Calculated properties

clean (110) facet of W, reaction [C6H5O3P]H* + HfCl4 → [C6H5O3P]HfCl3* + HCl at a full inhibitor layer of phenylphosphonic acid (bound by PhPO3H2 → PC6H6O3* + ½ H2; 2.0 per nm²), supercell area 1.48 nm², p_gas = 10 Pa by transition-state theory on rev-vdW-DF2//r²SCAN+rVV10 (remark: not checked against measurements; with estimated vibrations) → Arrhenius activation energy of the reaction from the adsorbed state at 250 °C 0.63 eV, base-10 logarithm of the unimolecular rate constant from the adsorbed state in s⁻¹ at 250 °C 7.1, log k_b (base 10, backward reaction, s⁻¹) at 250 °C 12.0, log10 of the reactive sticking coefficient at 250 °C -0.9
a-HfO₂ (6.7 OH/nm²), reaction O-H* + HfCp(NMe2)3 → O-Hf(C5H5)(NMe2)2* + HNMe2 (HfCp(NMe2)3 = (cyclopentadienyl)tris(dimethylamido)hafnium) at a full inhibitor layer of 1-hexyne (bound by BuCCH + OH* → C6H9* + H2O; 5.0 per nm²), supercell area 1.19 nm², p_gas = 10 Pa by transition-state theory on HSE06-D3(BJ)//r²SCAN+rVV10 (remark: not checked against measurements; from a constrained structure, not a true saddle; one patch of a glass that a learned potential made; with estimated vibrations) → Arrhenius activation energy of the reaction from the adsorbed state at 250 °C 8.03 eV, base-10 logarithm of the unimolecular rate constant from the adsorbed state in s⁻¹ at 250 °C -69.3, log10 of the reactive sticking coefficient at 250 °C -81.6
a-SiO₂ (4.1 OH/nm²), reaction O-H* + MoCl5 → O-MoCl4* + HCl at a full inhibitor layer of octylphosphonic acid (bound by OctPO3H2 + OH* → PC8H18O3* + H2O; 4.1 per nm²), less one molecule per cell,, supercell area 1.45 nm², p_gas = 10 Pa by transition-state theory on HSE06-D3(BJ)//r²SCAN+rVV10 (remark: not checked against measurements; an unconfirmed saddle; one patch of a glass that a learned potential made; the reference layer relaxed to a lower form; the slab has a lower form; with estimated vibrations) → Arrhenius activation energy of the reaction from the adsorbed state at 400 °C 1.24 eV, base-10 logarithm of the unimolecular rate constant from the adsorbed state in s⁻¹ at 400 °C 2.5, log k_b (base 10, backward reaction, s⁻¹) at 400 °C 0.1, log10 of the reactive sticking coefficient at 400 °C -8.6
TiN(111), with a full layer of O in the places of the next N, and H on one O in three, reaction Mo(C6H6)2 → Mo(C6H6)* + C6H6, 0.93 nm² cell, gas at 10 Pa by transition-state theory on rev-vdW-DF2//r²SCAN+rVV10 (remark: this method missed its lab check on sticking probabilities; a lower path may exist; a structure isn't fully relaxed) → Arrhenius activation energy of the reaction from the adsorbed state at 250 °C 1.71 eV, base-10 logarithm of the unimolecular rate constant from the adsorbed state in s⁻¹ at 250 °C -3.0, log k_b (base 10, backward reaction, s⁻¹) at 250 °C 2.2, log10 of the reactive sticking coefficient at 250 °C -12.2
clean (111) facet of Cu, reaction Ru(C6H6)(chd) → C12H13Ru* + H* (by C-H scission; Ru(C6H6)(chd) = (benzene)(1,3-cyclohexadiene)ruthenium) at a full inhibitor layer of aniline (bound by aniline → C6H6N* + ½ H2; 5.4 per nm²), less one molecule per cell,, supercell area 1.48 nm², p_gas = 10 Pa by transition-state theory on rev-vdW-DF2//r²SCAN+rVV10 (remark: not checked against measurements; a higher saddle may lie on the way; an unconfirmed saddle; with estimated vibrations) → Arrhenius activation energy of the reaction from the adsorbed state at 250 °C 3.60 eV, base-10 logarithm of the unimolecular rate constant from the adsorbed state in s⁻¹ at 250 °C -21.1, log10 of the reactive sticking coefficient at 250 °C -34.4
bare Ru(0001), reaction [C3H3N2]* + HfCl4 → Cl* + [C3H3N2]HfCl3* at a full inhibitor layer of imidazole (bound by imidazole → C3H3N2* + ½ H2; 4.4 per nm²), 1.57 nm² cell, gas at 10 Pa by transition-state theory on rev-vdW-DF2//r²SCAN+rVV10 (remark: not checked against measurements; from a constrained structure, not a true saddle; the top may be a constrained point on the way into the layer; with estimated vibrations) → Arrhenius activation energy of the reaction from the adsorbed state at 250 °C 1.30 eV, base-10 logarithm of the unimolecular rate constant from the adsorbed state in s⁻¹ at 250 °C 0.6, log k_b (base 10, backward reaction, s⁻¹) at 250 °C 0.3, base-10 logarithm of the per-site forward rate in s⁻¹ at 250 °C, assuming no reverse reaction 0.1
amorphous Si3N4 with 4.3 NH2 and 4.3 NH per nm², reaction N-H* + Si(NCO)4 → N-Si(NCO)3* + HNCO, 1.16 nm² cell, gas at 10 Pa by transition-state theory on ωB97M-V//r²SCAN+rVV10 (remark: r2SCAN+rVV10 missed its lab check on sticking probabilities; its edge-sharing tetrahedra may be unusually reactive; one patch of a glass that a learned potential made; the slab has a lower form) → Arrhenius activation energy of the reaction from the adsorbed state at 250 °C 0.42 eV, base-10 logarithm of the unimolecular rate constant from the adsorbed state in s⁻¹ at 250 °C 7.1, log k_b (base 10, backward reaction, s⁻¹) at 250 °C 2.8, log10 of the reactive sticking coefficient at 250 °C -3.0
clean (110) facet of Mo, reaction Ta(NtBu)(NMe2)3 → Ta(NtBu)(NMe2)2* + NMe2* (Ta(NtBu)(NMe2)3 = (tert-butylimido)tris(dimethylamido)tantalum) at a full inhibitor layer of aniline (bound by aniline → C6H6N* + ½ H2; 2.6 per nm²), less one molecule per cell,, supercell area 1.54 nm², p_gas = 10 Pa by transition-state theory on optB88-vdW//r²SCAN+rVV10 (remark: not checked against measurements; from a constrained structure, not a true saddle; its electronic state is in doubt; with estimated vibrations) → Arrhenius activation energy of the reaction from the adsorbed state at 250 °C 0.53 eV, base-10 logarithm of the unimolecular rate constant from the adsorbed state in s⁻¹ at 250 °C 4.6, base-10 logarithm of the per-site forward rate in s⁻¹ at 250 °C, assuming no reverse reaction -0.3